| Formula | Space group | Theory | Nearest-neighbor distance averaged over Sr atoms [Å] | Nearest-neighbor distance averaged over Ca atoms [Å] |
|---|---|---|---|---|
| ordered Sr1.75Ca0.25As | C2/m | r2SCAN meta-GGA | 3.199 | 3.248 |